Computed values

La,Y-codoped polar orthorhombic (Pca2_1) Hf0.5Zr0.5O2 with La on 3.12% and Y on 3.12% of the cation sites and compensating vacancies on 1.56% of the O sites, fully relaxed (zero stress), one Hf15Zr15LaYO63 SQS realization, single ferroelectric domain, Voigt axes 1 ∥ long lattice vector and 3 ∥ P counted from fluorite by DFT-r2SCAN (remark: not checked against measurements) → piezoelectric constant e33 -1.41 C/m², piezoelectric constant e31 -1.66 C/m², piezoelectric constant e32 -1.72 C/m², piezoelectric constant e15 -0.27 C/m², piezoelectric constant e24 0.62 C/m²
wurtzite-type ZnO containing La at 4.17% of cation sites and charge-balancing cation vacancies at 2.08% of cation sites, zero stress, one Zn45La2O48 special quasirandom structure (SQS), single-domain by DFT-HSE06 (remark: not checked against measurements) → piezoelectric constant e33 1.17 C/m², piezoelectric constant e31 -0.50 C/m², piezoelectric constant e15 -0.43 C/m², piezoelectric constant e31,f of a clamped film -1.05 C/m²
polar orthorhombic (Pca21) HfO2 with Er on 12.5% of the cation sites and compensating vacancies on 3.12% of the O sites, stress-free, one quasi-random Hf28Er4O62 cell, single domain, axis 1 the long one and 3 along the polarization as counted from fluorite by DFT-PBEsol (remark: not checked against measurements) → piezoelectric constant e33 -0.60 C/m², piezoelectric constant e31 0.07 C/m², piezoelectric constant e32 -0.98 C/m², piezoelectric constant e15 0.27 C/m², piezoelectric constant e24 0.70 C/m²
polar orthorhombic (Pca21) Hf0.5Zr0.5O2 with uncompensated vacancies on 1.56% of the O sites, (001) film at -2% biaxial strain, one quasi-random Hf16Zr16O63 cell, single domain, axis 1 the long one and 3 along the polarization as counted from fluorite by r2SCAN+rVV10 (remark: not checked against measurements) → piezoelectric constant e33 -1.10 C/m², piezoelectric constant e31 -0.87 C/m², piezoelectric constant e32 -1.70 C/m², piezoelectric constant e15 -0.04 C/m², piezoelectric constant e24 0.81 C/m²
Na-doped wurtzite ZnO with 4.17% cation substitution and compensating O vacancies on 2.08% of O sites, zero stress, one Zn46Na2O47 special quasirandom structure (SQS), single-domain by DFT (LDA) (remark: not checked against measurements) → piezoelectric constant e33 1.29 C/m², piezoelectric constant e31 -0.66 C/m², piezoelectric constant e15 -0.50 C/m², piezoelectric constant e31,f of a clamped film -1.36 C/m²
Hf0.5Zr0.5O2:B (Pca2₁, 12.5% cation-site substitution, 3.12% of O sites vacant for charge balance), fully relaxed (zero stress), one Hf14Zr14B4O62 SQS realization, single ferroelectric domain, Voigt axes 1 ∥ long lattice vector and 3 ∥ P counted from fluorite by DFT-r2SCAN (remark: not checked against measurements) → piezoelectric constant e33 -0.96 C/m², piezoelectric constant e31 -1.47 C/m², piezoelectric constant e32 -0.76 C/m², piezoelectric constant e15 -0.24 C/m², piezoelectric constant e24 0.28 C/m²
Ce-doped polar orthorhombic ZrO2 (Pca2₁) with Ce on 18.8% of cation sites, fully relaxed (zero stress), one Zr26Ce6O64 SQS realization, single ferroelectric domain, Voigt axes 1 ∥ long lattice vector and 3 ∥ P counted from fluorite by DFT-HSE06 (remark: not checked against measurements) → piezoelectric constant e33 -1.17 C/m², piezoelectric constant e31 -1.47 C/m², piezoelectric constant e32 -1.57 C/m², piezoelectric constant e15 -0.21 C/m², piezoelectric constant e24 0.68 C/m²
La,Ce-codoped polar orthorhombic (Pca2_1) HfO2 with La on 12.5% and Ce on 6.25% of the cation sites and compensating vacancies on 3.12% of the O sites, fully relaxed (zero stress), one Hf26La4Ce2O62 SQS realization, single ferroelectric domain, Voigt axes 1 ∥ long lattice vector and 3 ∥ P counted from fluorite by DFT-r2SCAN (remark: not checked against measurements; the polar phase is strongly distorted) → piezoelectric constant e33 -0.77 C/m², piezoelectric constant e31 -1.22 C/m², piezoelectric constant e32 -0.91 C/m², piezoelectric constant e15 0.07 C/m², piezoelectric constant e24 0.46 C/m²